DFT results

Formula	Symmetry	Case	Method	Remark	Result
H_O in an MIM capacitor (orthorhombic Hf$_{0.5}$Zr$_{0.5}$O$_{2}$ insulator, TiN(111) electrodes)	-	0.9 Å from the electrode's outer plane at interface 1, at a site bonded to 3 Ti + 1 Zr, 6.3×10¹³ per cm²	DFT-PBEsol	one site in one model	ΔN$_{Bader}$ of the electrode due to the defect (positive for electrons gained) 0.39; QTAIM atomic charge of H -0.71 e
lutetium-doped wurtzite AlN (16.7% of cation sites)	-	(0001) film at +2% biaxial strain, one quasi-random Al40Lu8N48 cell	DFT-r2SCAN	not checked against measurements	κ$_{⊥}$ (static, perpendicular to c, fixed strain) 8.97; ε$_{33}$^S (static) 11.51
beta-silicon nitride	P6$_{3}$/m, hexagonal	substitutional rhodium on the silicon site (Rh$_{\mathrm{Si}}$), net spin 3 μB at charge -2 and 2 μB at charge -3, in a metastable form at charge -3	DFT-r2SCAN	a lower electronic state was found; one charge is never the lowest (negative U); such values missed their lab check	Franck–Condon relaxation energy in charge state -2 after a vertical transition from charge state -3 1.65 eV; Franck–Condon relaxation energy in charge state -3 after a vertical transition from charge state -2 0.75 eV
Pd on S's site in free-standing monolayer PdS2 (pentagonal)	-	-	DFT-HSE06	-	most stable charge state for E$_{F}$ at midgap 0.00 e; one and only stable charge state 0.00 e
clean (111) surface of iridium	-	N atom (in C4H13NSi2; bonded to H and 2 Si, and to Ir of the surface) of reacted SiMe3(NHSiMe3) (split into C4H13NSi2 (on Ir) and 2 × CH3 (on Ir)), coverage 0.98 per nm²	r2SCAN on r2SCAN+rVV10 geometries	other products may be lower	ground-state q$_{Bader}$(N) -1.79 e; q$_{Bader}$(N) with the core hole (hole charge included) -1.57 e; Bader electron gain ΔN of the adsorbate in response to core ionization (overestimates the transferred charge) 0.82
process WBr6(g) + e⁻ → WBr5(g) + Br⁺(g) + 2e⁻	-	-	ωB97M-V//ωB97X-D3(BJ)	not checked against measurements; far from the other functionals; includes a large, rough spin-orbit shift	reaction threshold energy from thermochemistry at 0 K 12.67 eV
an adlayer of NH on Mo/Si-terminated tetragonal MoSi2(110)	-	1.25 nm² cell	r2SCAN+rVV10//rev-vdW-DF2	not checked against measurements; may be too high, as it was run without spin	adlayer formation energy per adsorbate at 0.8/nm², with gaseous NH$_{3}$ and H$_{2}$ as reference states -0.95 eV; adlayer formation energy per adsorbate at 2.4/nm², with gaseous NH$_{3}$ and H$_{2}$ as reference states -0.82 eV; adlayer formation energy per adsorbate at 5.6/nm², with gaseous NH$_{3}$ and H$_{2}$ as reference states -0.49 eV; adlayer formation energy per adsorbate at 8.0/nm², with gaseous NH$_{3}$ and H$_{2}$ as reference states -0.35 eV
Cu atom inserted into amorphous La$_{2}$Si$_{2}$O$_{7}$	-	charge +2, mean over cells' lowest sites	DFT-r2SCAN	a learned potential made the glass	Cu Bader charge 1.15 e; total magnetisation 1 μB
single gas-phase pair of neutral As and Os atoms	-	lowest electronic state found, head-on collision, by centre-of-mass energy	scalar-relativistic LDA	not checked against measurements; lacks spin-orbit coupling, which matters here	apsis of the collision at 1 eV 1.676 Å; apsis of the collision at 3 eV 1.635 Å; apsis of the collision at 10 eV 1.530 Å; apsis of the collision at 30 eV 1.368 Å; apsis of the collision at 100 eV 1.131 Å; apsis of the collision at 300 eV 0.903 Å
AbA BcB CaC AbA BcB CaC AbA polytype of 7-layer WSe$_{2}$	-	sites lettered from the bottom, anions in capitals	HSE06 on r2SCAN+rVV10 geometries	not checked against measurements	projected weight of the lowest-energy conduction band state on layer 4 from the bottom 12 %; projected weight of the lowest-energy conduction band state on layer 5 from the bottom 4 %; projected weight of the lowest-energy conduction band state on layer 6 from the bottom 1 %; projected weight of the lowest-energy conduction band state on layer 7 from the bottom 0.00 %
Hf(NMe2)4 adsorbed on bare bixbyite In2O3(111)	-	coverage 0.56 per nm², intact	r2SCAN+rVV10	-	substrate deformation energy E$_{def}$,sub 0.51 eV; adsorbate distortion energy 1.47 eV; adsorbate-slab interaction energy, excluding deformation energies -5.34 eV; change in nonlocal dispersion energy on adsorption -1.06 eV
hydrolysis of Ga(OH)$_{2}$(H$_{2}$O)–AsH$_{2}$ (a cluster mimicking GaAs) at the Ga–As bond promoted by NH$_{3}$(aq)	-	3 further explicit waters, etchant at 1 mol/L, hydrolysis	r2SCAN-D4/SMD//B3LYP-D4	this method missed its lab check; the change with temperature is unreliable; the metal has fewer neighbors than in many solids, so may react far more easily than its film; the metal may hold too few waters; ωB97M-V's barriers on metals are below measured ones	lg(k/s⁻¹) per bond from Eyring theory at 80 °C and c(etchant) = 1 mol/L 0.9